- rock-salt HfB: DFT-PBEsol mean density of states in a window of roughly ±0.2 eV centred on E$_F$ 0.532 states/eV per atom, average Fermi velocity 6.950 10⁵ m/s, orientationally averaged unscreened plasma frequency 7.168 eV, directionally averaged resistivity–mean free path product 6.919 10⁻¹⁶ Ω m²
- IrO2 [P42/mnm], +2.4% biaxial strain in the (001) plane, other dimensions held: DFT-PBEsol mean density of states in a window of roughly ±0.2 eV centred on E$_F$ 0.515 states/eV per atom, orientationally averaged unscreened plasma frequency 3.772 eV, intraband plasma frequency ω$_p$ (E ∥ ab) 4.071 eV, c-axis Drude plasma frequency 3.087 eV, directionally averaged resistivity–mean free path product 12.22 10⁻¹⁶ Ω m², resistivity–mean free path product in the basal plane 10.94 10⁻¹⁶ Ω m²
- MoRuTi$_2$ [P4/mmm]: PBE+SOC mean density of states in a window of roughly ±0.2 eV centred on E$_F$ 0.793 states/eV per atom, average Fermi velocity 4.798 10⁵ m/s
- Ti$_2$W$_3$ [I4/mmm]: DFT-PBEsol mean density of states in a window of roughly ±0.2 eV centred on E$_F$ 1.157 states/eV per atom, orientationally averaged unscreened plasma frequency 5.290 eV, intraband plasma frequency ω$_p$ (E ∥ ab) 5.754 eV, c-axis Drude plasma frequency 4.209 eV, directionally averaged resistivity–mean free path product 7.245 10⁻¹⁶ Ω m², resistivity–mean free path product in the basal plane 6.027 10⁻¹⁶ Ω m²
- ZrCo$_2$Si$_2$ [I4/mmm]: DFT-r2SCAN mean density of states in a window of roughly ±0.2 eV centred on E$_F$ 0.434 states/eV per atom
- RuTaN [P4/nmm]: revTPSS mean density of states in a window of roughly ±0.2 eV centred on E$_F$ 0.650 states/eV per atom
- PtCuIrRu [P4mm]: DFT-PBEsol mean density of states in a window of roughly ±0.2 eV centred on E$_F$ 0.699 states/eV per atom, VRH shear modulus G 148.5 GPa, VRH Young's modulus 378.5 GPa, single-crystal elastic constant C11 555.6 GPa, single-crystal elastic constant C12 127.3 GPa, single-crystal elastic constant C13 202.1 GPa
- AlB2-type TaB$_2$ [P6/mmm]: DFT (LDA) mean density of states in a window of roughly ±0.2 eV centred on E$_F$ 0.330 states/eV per atom, average Fermi velocity 8.871 10⁵ m/s
- VWSi$_4$ [P4/mmm]: DFT-PBE mean density of states in a window of roughly ±0.2 eV centred on E$_F$ 0.319 states/eV per atom
- body-centered cubic Na, +2.25% shear strain between [110] and [001]: RPBE mean density of states in a window of roughly ±0.2 eV centred on E$_F$ 0.448 states/eV per atom, average Fermi velocity 11.21 10⁵ m/s, orientationally averaged unscreened plasma frequency 6.051 eV, directionally averaged resistivity–mean free path product 14.48 10⁻¹⁶ Ω m², strain energy 0.542 meV/atom, τ 0.123 GPa; vs experiment: unstrained Na (Im-3m): plasma energy = 5.91 eV (from optical plasma edge, core polarisation neglected)
- GaRh$_3$Y [Pm$\bar{3}$m]: DFT-PBEsol mean density of states in a window of roughly ±0.2 eV centred on E$_F$ 0.976 states/eV per atom, VRH shear modulus G 33.24 GPa, VRH Young's modulus 92.43 GPa, single-crystal elastic constant C11 331.3 GPa, single-crystal elastic constant C12 44.82 GPa, single-crystal elastic constant C44 4.11 GPa
- RuRhAl2 [P4/mmm]: RPBE mean density of states in a window of roughly ±0.2 eV centred on E$_F$ 0.409 states/eV per atom, average Fermi velocity 5.562 10⁵ m/s